[r2SCAN ΔSCF on r2SCAN+rVV10 geometries] OH-terminated α-cristobalite SiO2(101) bearing 4.9 single Si–OH groups per square nanometer, O atom (in C4H10AlO4; bonded to H and O) of the adsorbed product of the step O-AlMe(OiPr)* + O3 → O-AlMe(OCMe2-OOOH)* (earlier: AlMe2(OiPr) monomer binds at O-H and loses Me as CH4), adsorbed at an areal density of 0.61/nm² (remark: not checked against measurements; the product may have lower forms; less sure, as electrons probably drifted into a level that the hole pulls down): core-level O 1s binding-energy shift (relative to O bonded to O in gaseous O3) = -2.58 eV, final-state (screening) part of the O 1s shift (relative to O bonded to O in gaseous O3) = -1.27 eV